At the HSE06 hybrid DFT level, Zr<sub>4</sub>Fe<sub>4</sub>AlGa in #12 shows a ΔE<sub>f</sub> of 0.19 eV atom⁻¹.

According to DFT (PBEsol), YLiAu<sub>4</sub> in #160 has a ΔE<sub>f</sub> of -0.61 eV atom⁻¹.

At the r²SCAN+D3(BJ)-ATM level, Mg<sub>2</sub>SnSiAs<sub>4</sub> in #82 shows a ΔE<sub>f</sub> of -0.41 eV atom⁻¹.

According to r²SCAN+D3(BJ), Na<sub>2</sub>LiSb in #216 has a ΔE<sub>f</sub> of -0.62 eV atom⁻¹.

According to DFT (PBEsol), Cd3Pt4Hg in I4/mmm has a ΔE<sub>f</sub> of -0.26 eV atom⁻¹.

According to HSE06 hybrid DFT, Y<sub>3</sub>SeS<sub>2</sub>F<sub>3</sub> in #155 has a ΔE<sub>f</sub> of -3.15 eV atom⁻¹.

At the PET-OMat-S (machine-learned potential) level, BeCN<sub>2</sub> in #119 shows a ΔE<sub>f</sub> of -0.53 eV atom⁻¹.

At the r²SCAN+rVV10 level, Ba2TaMnO6 in Fm-3m (remark: not the ground state) shows a ΔE<sub>f</sub> of -3.09 eV atom⁻¹.

According to PET-OMat-S (machine-learned potential), MgPd<sub>5</sub>Te in #123 has a ΔE<sub>f</sub> of -0.46 eV atom⁻¹.

According to HSE06 hybrid DFT, RaTiO3 in Pm-3m (remark: doubtful: it includes the strain energy of another functional's geometry) has a ΔE<sub>f</sub> of -3.07 eV atom⁻¹.

According to r²SCAN+D4, In<sub>3</sub>GaSb<sub>2</sub>As<sub>6</sub> in #156 has a ΔE<sub>f</sub> of -0.08 eV atom⁻¹.

According to BLYP, TiCuGe in #129 (remark: doubtful: it includes the strain energy of another functional's geometry) has a ΔE<sub>f</sub> of -0.28 eV atom⁻¹.

According to SevenNet-0 (machine-learned potential), RbCsPtF6 in P312 has a ΔE<sub>f</sub> of -2.06 eV atom⁻¹.

At the DFT (PBEsol) level, ZnHgSTe in #25 shows a ΔE<sub>f</sub> of -0.36 eV atom⁻¹.

According to r2SCAN meta-GGA, Mg2HgZnTe4 in P-4m2 has a ΔE<sub>f</sub> of -0.70 eV atom⁻¹.

At the optB86b-vdW level, MgCuAl in P-62m shows a ΔE<sub>f</sub> of -0.15 eV atom⁻¹.

At the HSE06 hybrid DFT level, Zn<sub>7</sub>Se<sub>4</sub>S<sub>2</sub>Te in #8 shows a ΔE<sub>f</sub> of -0.85 eV atom⁻¹.

According to DFT (PBEsol), In<sub>4</sub>AlAs<sub>3</sub>Sb<sub>2</sub> in #8 has a ΔE<sub>f</sub> of -0.16 eV atom⁻¹.

At the HSE06 hybrid DFT level, wurtzite LaN in #186 (remark: doubtful: it includes the strain energy of another functional's geometry) shows a ΔE<sub>f</sub> of -1.44 eV atom⁻¹. Experiment gives LaN (Fm-3m) a formation enthalpy of -299.4 kJ/mol (298 K).

According to HSE06 hybrid DFT, stannite Cu<sub>2</sub>ZnSiTe<sub>4</sub> has a ΔE<sub>f</sub> of -0.31 eV atom⁻¹.

At the PET-OMat-S (machine-learned potential) level, Ta<sub>2</sub>In in #139 shows a ΔE<sub>f</sub> of 0.12 eV atom⁻¹.

According to DFT (PBEsol), Ag<sub>2</sub>Ni<sub>2</sub>AsP in #99 has a ΔE<sub>f</sub> of -0.12 eV atom⁻¹.

At the HSE06 hybrid DFT level, W<sub>2</sub>TaVC<sub>2</sub> in #8 shows a ΔE<sub>f</sub> of -0.26 eV atom⁻¹.

At the AM05 level, Cu<sub>5</sub>Sn in #5 shows a ΔE<sub>f</sub> of 0.03 eV atom⁻¹.